Calculated properties

* gas-phase dissociation Zr(NH2)(NMe2) → Zr(NMe2) + NH2: ωB97M-V//ωB97X-D3(BJ) (remark: not checked against measurements; a ground state's spin is unsure; spin-contaminated) bond cleavage energy at 0 K 4.25 eV
* BMe3 adsorbed on hydroxylated α-Al2O3(0001), with 15.3 bridging OH per nm², coverage 0.73 per nm², intact: r²SCAN+rVV10 E<sub>def</sub>,surf 0.52 eV, adsorbate preparation energy 1.24 eV, adsorbate-surface interaction energy relative to the deformed fragments -2.31 eV, non-local dispersion part of the adsorption energy -0.38 eV
* monoclinic hafnium oxide (P2<sub>1</sub>/c, No. 14), substitutional Cd on the Hf site: DD-RSH-CAM ε(0/2-) − E<sub>v</sub> 1.93 eV, E<sub>c</sub> − ε(0/2-) 4.85 eV
* clean NiAl(110) slab, Se atom (bonded to 2 Ni and 2 Al of the surface) of reacted H2Se (split into Se (on Al and Ni) and 2 × H (on Ni)), coverage 1.08 per nm²: PBEsol ΔSCF on r²SCAN+rVV10 geometries (remark: not checked against measurements; other products may be lower) Se 3d5/2 BE shift from Se with 2 bonded H neighbors in H<sub>2</sub>Se vapor (WF of the adsorbate-free surface added) -3.48 eV